Simulation summary

Sr3Re2O9 (R-3m); DFT-r2SCAN; Re-site Vzz: 2.16 ×10²¹ V/m²; Re quadrupolar asymmetry parameter ηQ: 0.00; Re quadrupolar coupling magnitude: 101 MHz; Re NQR frequency ν_NQR (highest line): 30.4 MHz
NaTlMg2Cl8 (P2/m); DFT-HSE06; computed minimum direct band gap: 3.01 eV; computed electronic band gap Eg with SOC included: 2.91 eV; computed smallest same-k valence-to-conduction gap with SOC: 3.00 eV